Simulation summary

| compound | case | theory | remark | result |
|---|---|---|---|---|
| 4H-SiC | defect pair of Cl substituting for C and Si on the C site, 4H polytype, charge +1, on the C site with 4 Si at 1.88 to 1.90 Å and the C site with 4 Si at 1.89 Å, atom: Cl with 4 Si at 2.23 to 2.65 Å, part of the defect | HSE06 ΔSCF on r2SCAN geometries | such values missed their lab check, which had only other elements | Cl 2p core-level shift with respect to Cl_C in the +3 charge state -1.20 eV |
| initially bare TiN(111), ending in Ti, then modified (N replaced by 3 Cl: 3.2 per nm²) | recoil ejection of Cl from the surface, kick along the outward normal to the Cl atom, which has 3 Cl-Ti bonds to the surface and is outermost, 0.93 nm² cell at 0 K, one trajectory after a recoil of 5.047 eV | r2SCAN molecular dynamics | - | surface-normal KE of Cl (t = 10.07 fs) 4.35 eV; surface-normal KE of Cl (t = 21.82 fs) 3.28 eV; surface-normal KE of Cl (t = 35.43 fs) 2.42 eV; surface-normal KE of Cl (t = 48.54 fs) 1.84 eV; surface-normal KE of Cl (t = 65.38 fs) 1.35 eV; surface-normal KE of Cl (t = 85.03 fs) 1.06 eV |